Computed values

According to LAK on r2SCAN geometries, a Ga atom (bonded to 5 O; 3.35 Å from the defect) at an O vacancy holding one H (charge +1; as H on metal; the missing O was bonded to 1 In, 1 Ga and 2 Zn; nearest metals Zn at 1.7 Å, Zn at 1.9 Å, Ga at 2.2 Å, In at 2.5 Å and Zn at 3.1 Å) in a-InGaZnO₄ (low density, 4.75 g/cc) (remark: such values missed their lab check; a learned potential made the glass) has a gallium-71 quadrupolar coupling C_Q of 18.2 MHz.